First-principles data

NbSn3S8, sheet by r²SCAN → average in-plane Young's modulus of the sheet 66.49 N/m
SnSeS, atomically thin sheet by PET-MAD-S 1.6+D3(BJ) (machine-learned potential) → average in-plane Young's modulus of the sheet 63.55 N/m
Ga4Te2SeS, atomically thin sheet by GGA-PBE → average in-plane Young's modulus of the sheet 59.95 N/m
W3TeSe5, sheet by GGA-PBEsol → average in-plane Young's modulus of the sheet 119.1 N/m